DFT results

Cs2HgZnF6 (R-3m); DD-r2SCANH with spin-orbit coupling; theoretical bandgap 6.86 eV
CaF2·6H2O (C2); an optimally tuned hybrid; theoretical bandgap 10.64 eV